Calculated properties

Crystal  Symmetry  System  Theory  Remark  Result
gas-phase dissociative ionization e⁻ + SnMe(NMe2)2 → SnMe(NMe2)⁺ + NMe2 + 2 e⁻  -  -  B2GP-PLYP-D3(BJ)//ωB97X-D3(BJ)  not checked against measurements  thermochemical threshold energy at 0 K 8.53 eV
polar orthorhombic (Pca21) ZrO2 with Y on 3.12% of the cation sites, Sc on 3.12% of the cation sites and compensating vacancies on 1.56% of the O sites  -  stress-free, one quasi-random Zr30YScO63 cell  DFT-r2SCAN  -  mean static permittivity (at fixed strain) 25.6; static permittivity along the long axis a (at fixed strain) 21.6; static permittivity along b (at fixed strain) 27.2; static permittivity along the polar axis c (at fixed strain) 28.0
Zr<sub>3</sub>Al<sub>3</sub>C<sub>5</sub>  P6<sub>3</sub>/mmc  r2SCAN-optimized geometry  r2SCAN + Boltzmann transport with a constant mean free path  not checked against measurements  transverse orbital magnetoresistance Δρ/ρ (averaged over three axes, with field times mean free path at 100 T nm) 0.77 %; transverse orbital magnetoresistance Δρ/ρ (averaged over three axes, with field times mean free path at 1000 T nm) 46 %; longitudinal orbital magnetoresistance Δρ/ρ (averaged over three axes, with field times mean free path at 100 T nm) 0.020 %; longitudinal orbital magnetoresistance Δρ/ρ (averaged over three axes, with field times mean free path at 1000 T nm) 0.77 %
bare Pt(111)  -  tetrakis(ethylmethylamido)hafnium adsorbed, 1.07 nm² cell  transition-state theory on r2SCAN+rVV10  crowded by its periodic images; its electronic state is in doubt  Arrhenius activation energy of molecular desorption (250 °C) 4.14 eV; log10 of the prefactor of molecular desorption in s⁻¹ (250 °C) 23.8; log10 of the rate constant of molecular desorption in s⁻¹ (150 °C) -25.6; log10 of the rate constant of molecular desorption in s⁻¹ (250 °C) -16.1; log10 of the rate constant of molecular desorption in s⁻¹ (350 °C) -9.8; log10 of the rate constant of molecular desorption in s⁻¹ (450 °C) -5.2
C DB with three Si nearest neighbours near the interface of SiO<sub>2</sub>/4H-SiC, polar faces  -  0.8 Å into the 4H-SiC from interface 2, the C face, (000-1), of 4H-SiC against SiO2, total charge -1, reaction: C-H + H in a bond of the channel → bare C + H2  HSE06 + transition-state theory with a kT/h prefactor  one path at one site in one model; this method missed its lab check  log10 of the zero-point-corrected forward rate per second (at 125 °C) 1.1; log10 of the zero-point-corrected forward rate per second (at 400 °C) 6.1; log10 of the zero-point-corrected reverse rate per second (at 125 °C) 2.8; log10 of the zero-point-corrected reverse rate per second (at 400 °C) 7.2
an O vacancy near the interface of amorphous La2O3 on amorphous HfO2  -  3.5 Å into the amorphous La2O3 from interface 2, at a site bonded to 4 La  HISS  one site in one model; includes a wider rearrangement of the stack; not converged with the cell's size; the same calculation in HSE06 missed its lab check  transition level above valence band of amorphous La2O3 (+1/0) 4.17 eV
gaseous BiH⁺  -  doublet, cation of: bismuth monohydride  ωB97X-D3(BJ)  -  Hirshfeld charge on the Bi atom 1.00 e; Hirshfeld charge on the H atom 0.00 e; Hirshfeld spin population on the Bi atom 0.99; Hirshfeld spin population on the H atom 0.01
ferroelectric orthorhombic hafnium oxide  -  H interstitial, ground-state configuration in each charge state  DD-r2SCAN  not checked against measurements  relaxation volume (charge +1, Fermi level at the valence band top) 1.6 Å³; relaxation volume (charge +1, Fermi level at the conduction band bottom) 3.4 Å³; slope of the formation energy with tensile biaxial strain in the (001) plane (charge +1, Fermi level at the valence band top) -26 meV/%; slope of the formation energy with tensile strain under uniaxial stress along [100] (charge +1, Fermi level at the valence band top) -32 meV/%
gaseous SnMe2(NHtBu)  -  name: (tert-butylamido)dimethyltin  ωB97M-V//ωB97X-D3(BJ)  not checked against measurements  adiabatic ionization energy 5.96 eV
bilayer of α-In2Se3-type In2S3 (fourfold side down) on α-In2Se3-type In2S3 (fourfold side up) midway between AcBbA BcCaB and AcBbA CaAbC stacking  -  stacking sequence read from the bottom up, capital letters denote anions  optB86b-vdW  not checked against measurements; a layer's own planes slip at some shifts, so it may keep its form only by symmetry; sensitive to the choice of valence shells  energy relative to AcBbA BcCaB stacking 20.49 meV per unit cell; interlayer spacing between the facing atomic planes 3.111 Å
amorphous In-Ga-Zn oxide (In:Ga:Zn = 3:1:1)  -  In atom (neighbours O at 2.06, 2.08, 2.12, 2.12 and 2.62 Å; nearest metal Zn at 3.00 Å; 2.59 Å from the defect) at an O vacancy (charge +2; the missing O was bonded to 2 In and 1 Zn; nearest metals In at 2.6 Å, In at 2.6 Å, Zn at 2.9 Å, Ga at 3.1 Å and In at 3.5 Å)  DFT-r2SCAN  such values missed their lab check, which had only other elements; a learned potential made the glass; includes a lasting rearrangement of the glass  quadrupole coupling C_Q of ¹¹⁵In 427 MHz; field-gradient asymmetry η 0.27
tetragonal (P42/nmc) Hf<sub>0.5</sub>Zr<sub>0.5</sub>O<sub>2</sub> co-doped with Al on 6.25% and Ga on 6.25% of the cation sites, with compensating vacancies on 3.12% of the O sites  -  zero external stress, random alloy modelled by one Hf<sub>14</sub>Zr<sub>14</sub>Al<sub>2</sub>Ga<sub>2</sub>O<sub>62</sub> SQS  DFT-r2SCAN  the same calculation in r2SCAN+rVV10 missed its lab check; the polar phase is strongly distorted; the tetragonal cell is distorted, and is tetragonal only on average  energy relative to the polar Pca21 phase -30.8 meV per formula unit
isolated system of one neutral hydrogen atom and one neutral chromium atom  -  lowest-lying state found, measured from the free-atom dissociation limit  scalar-relativistic r2SCAN  not checked against measurements  interaction energy (0.6 Å apart) 37.05 eV; interaction energy (0.7 Å apart) 21.71 eV; interaction energy (0.8 Å apart) 12.80 eV; interaction energy (0.9 Å apart) 7.251 eV; interaction energy (1 Å apart) 3.646 eV; interaction energy (1.1 Å apart) 1.278 eV
gaseous TaOCl3  -  name: trichlorooxotantalum  ωB97M-V//ωB97X-D3(BJ)  -  O 2p share of the orbital emptied by vertical ionization 50 %; Cl 3p share of the orbital emptied by vertical ionization 45 %; root-mean-square radius of the orbital emptied by vertical ionization 2.0 Å
the aqueous oxidation of the Ga-N bond of Ga(OH)2(H2O)-NH2 (a cluster model of GaN) by H2O2  -  3 further explicit waters, etchant at 1 mol/L, multistep oxidation  ωB97M-V/SMD//B3LYP-D4  this method missed its lab check; includes the metal's uptake of water; the metal may hold too few waters  Gibbs energy of the reactant complex relative to the separated reactants (25 °C) 9.3 kJ/mol; Gibbs energy of the first transition state relative to the separated reactants (Ga-O forms and 2 H transfers, 25 °C) 62.1 kJ/mol; Gibbs energy of the intermediate relative to the separated reactants (with the bond whole and a new group other than water on the metal, 25 °C) 16.7 kJ/mol; Gibbs energy of the product complex relative to the separated reactants (25 °C) -71.5 kJ/mol
gas-phase dissociative ionization e⁻ + Mo(MeCp)(CO)(NO) → Mo(CO)(NO) + MeCp⁺ + 2 e⁻  -  -  r2SCAN-D4//ωB97X-D3(BJ)  not checked against measurements; the double hybrid and the other functionals disagree; a ground state's spin is unsure  thermochemical threshold energy at 0 K 12.12 eV
AlCl3/monoclinic ZrO2(001) adsorption system, bare surface  -  intact molecule, surface coverage 0.93 nm^-2  RPBE-D3//r2SCAN+rVV10  not checked against measurements; the surface is metastable, as it has a lower form; at best metastable, as a reacted form is lower in r2SCAN+rVV10  adsorption energy (against half a free Al2Cl6 molecule) -2.01 eV
a regular O atom near the interface of amorphous Al2O3 on ZnO(11-20)  -  0.8 Å into the amorphous Al2O3 from interface 2, total charge +1, reaction: O-H → H on another O, sought towards the channel's middle  HSE06 + transition-state theory with a kT/h prefactor  one path at one site in one model; not checked against measurements  log10 of the zero-point-corrected forward rate per second (at 125 °C) -0.7; log10 of the zero-point-corrected forward rate per second (at 400 °C) 5.1
reaction Si(CH3)(OC(CH3)(CHC(CH3)(O)))* → acac* + SiCH3* on Ir(111)  -  acac: acetylacetonate  rev-vdW-DF2  -  Si-O distance in the transition state (breaking bond) 2.42 Å; magnitude of the transition state's imaginary frequency (rigid slab) 182 cm-1; net Bader charge on the adsorbate in the transition state 0.58 e; zero-point correction to the forward barrier -0.02 eV
gaseous MoCl5(SMe)⁺  -  doublet, rearranged, cation of: pentachloro(methanethiolato)molybdenum  ωB97X-D3(BJ)  -  Hirshfeld charge on the Mo atom 0.63 e; least positive Hirshfeld charge on one Cl atom -0.09 e; most positive Hirshfeld charge on one Cl atom 0.14 e; Hirshfeld spin population on the Mo atom 0.79; lowest Hirshfeld spin population on one Cl atom -0.01; highest Hirshfeld spin population on one Cl atom 0.08
otherwise H-covered Ge(001)-2×1, with its top layer of Si  -  cell's unreacted Si-H bonds (14, held in place) around the step Cl* + H* → HCl(g) (with both atoms from the first of two neighbouring top atoms that aren't dimerised (SiH-Cl and SiH-H); each site atom also has an outer H), 2.6 nm² per periodic cell  PBEsol Born charges  not checked against measurements; rough, from few k-points  summed infrared intensity of their stretches (before the step, field normal to the surface) 201 km/mol
clean Mo(110)  -  reaction [C5H4N]* + Hf(NMe2)4 → NMe2* + [C5H4N]Hf(NMe2)3* (Hf(NMe2)4 = tetrakis(dimethylamido)hafnium) at a full inhibitor layer of pyridine (bound by pyridine → C5H4N* + ½ H2; 4.6 per nm²), less one molecule per cell,, 1.54 nm² supercell, gas pressure 10 Pa  transition-state theory on optB88-vdW//r2SCAN+rVV10  not checked against measurements; from a constrained structure, not a true saddle; the product can fall back, so it assumes a further step that takes 1 s; with estimated vibrations  log10 of the net rate per site in s⁻¹, ignoring competing reactions (150 °C) -15.5; log10 of the net rate per site in s⁻¹, ignoring competing reactions (250 °C) -16.2; log10 of the net rate per site in s⁻¹, ignoring competing reactions (350 °C) -16.7
amorphous SiO<sub>2</sub> with a surface OH concentration of 4.1 per nm²  -  reaction O-H* + O-Hf(C5H5)(NMe2)2* → (O)2Hf(C5H5)(NMe2)* + HNMe2 (later ligand exchange; following O-H* + HfCp(NMe2)3 → O-Hf(C5H5)(NMe2)2* + HNMe2; the grafted Hf is bonded to one O of the surface), in-plane supercell area 1.45 nm²  transition-state theory on RPBE//r2SCAN+rVV10  r2SCAN+rVV10 missed its lab check on barriers; one patch of a glass that a learned potential made  log10 of the rate constant of crossing the barrier in s⁻¹ (100 °C) 7.4; log10 of the rate constant of crossing the barrier in s⁻¹ (200 °C) 8.6; log10 of the rate constant of crossing the barrier in s⁻¹ (300 °C) 9.3; log10 of the rate constant of crossing the barrier in s⁻¹ (400 °C) 9.8
the reaction SiCl3N(C(CH3)(NCH3))(CH3)* → SiCl2N(C(CH3)(NCH3))(CH3)* + Cl* on Ni/Si-terminated NiSi(111)  -  -  r2SCAN+rVV10//rev-vdW-DF2  the same calculation in rev-vdW-DF2 missed its lab check; a lower, chelated state may have been missed  activation barrier from the adsorbed reactant 0.90 eV